Calculated properties

When V_O–Sc_Hf in ordered Hf0.5Zr0.5O2 (Pc) (polar orthorhombic phase, Hf and Zr in alternate (001) planes, charge 0, spin 1/2, on the O site with 2 Hf and 1 Zr at a mean 2.11 Å, about C1 symmetry, nucleus: O with 2 Hf at 2.02 to 2.20 Å and 1 Zr at 2.15 Å, 4.06 Å from the atom with the most spin) is calculated with r2SCAN on HSE06 geometries, the ¹⁷O quadrupolar coupling constant CQ is 1.55 MHz and the net spin within the atom's Voronoi cell is 0.037 electrons.

We ran HSE06 ΔSCF on r2SCAN+rVV10 geometries on an F atom (in F5Mo; bonded to Mo; accepting an H bond from O; one of 4 alike) of reacted MoF6 (split into F5MoO (with O from the slab, on In) and F (on In)) on bixbyite-phase In2O3(111) after hydroxylation, with 3.4 OH/nm² in bridging positions (0.56 nm⁻² coverage) (remark: its lab check passed, but had no case like this; other products may be lower; less sure, as electrons probably drifted into a level that the hole pulls down) and found that its EB(F 1s) (adsorbate-free surface E_vac = 0, calibrated to one experimental line) is 690.00 eV.

When interstitial H near the interface of SiO2 with GaN of either polarity (1.8 Å into the amorphous SiO2 from interface 1, the Ga face, (0001), of GaN against SiO2, bonded to 1 O at charge +1, bonded to 1 Ga at charge -1) is calculated with DFT-HSE06 (remark: one site in one model; shallow levels aren't counted), the stable charge state at the VBM of GaN is 1 e and the stable charge state at the CBM of GaN is -1 e.

We ran optB88-vdW//rev-vdW-DF2 on the reaction Mo(CH2CHCH2)Cp(CO)2* + O* → Mo(CH2CHCH)Cp(CO)2* + OH* on Mo(110) precovered with 9.1 O per nm² (1.75 nm² cell) (remark: the same calculation in rev-vdW-DF2 missed its lab check on clean surfaces' barriers; the layer rearranges into a higher form than its reference, and a lower one may exist) and found that its activation energy relative to the separately adsorbed reactants is 1.62 eV.

When the Ti_Bi defect in paraguanajuatite (bismuth(III) selenide) (chemical potentials referenced to the elemental phases) is calculated with DFT-HSE06 (remark: a hybrid suits this metal reservoir poorly; not checked against measurements), the defect formation energy E^f for a mid-gap Fermi level is -2.35 eV, the defect charge state q (EF at midgap) is 1 e, the charge-state +1 formation energy (EF at the VB maximum) is -2.77 eV and the charge-state 0 formation energy (EF at the VB maximum) is -2.23 eV.

We ran HSE06 ΔSCF on a Si atom (bonded to 2 O at 1.62 to 1.63 Å and 2 Si at 2.37 to 2.42 Å; bonded to the added O; 0.9 Å into the Si from the interface) at a regular Si-Si bond with added O (charge 0; 0.9 Å into the Si from the interface) in a stack of Si4O5N2 on (001)-oriented Si (remark: atoms' shifts narrowly missed their lab check; one small model of the interface; the frozen core made Si's shifts 12% too large in test molecules) and found that its change in the same atom's Si 2p binding energy on introducing the defect is 0.59 eV.

We ran r2SCAN ΔSCF on V_O–Y_Al in α-aluminum oxide (R-3c) (charge 0, atom: O with 3 Al at 1.83 to 1.93 Å and 1 Y at 2.44 Å, 2.4 Å from the defect) (remark: such values missed their lab check) and found that its O 1s binding energy shift with respect to the pristine bulk is -0.56 eV, its O 1s initial-state CLS vs. defect-free bulk is -0.43 eV and its screening contribution to the O 1s binding-energy shift with respect to the pristine crystal is -0.13 eV.

When bond-breaking attack by aqueous HF2⁻, with NH4⁺ present, on the Si–O bond of the low-k SiOCH model cluster Si(CH3)2(OH)–OSiH3 (microsolvated by 3 additional H2O, c(preassociated etchant) = 1 mol/L, associative path) is calculated with ωB97M-V/SMD//B3LYP-D4 (remark: this method missed its lab check; the change with temperature is unreliable), the ΔG‡ at 80 °C (maximum rise in G from the reactants or any prior minimum) is 83.9 kJ/mol and the lg(k/s⁻¹) per bond from Eyring theory at 80 °C and c(preassociated etchant) = 1 mol/L is 0.5.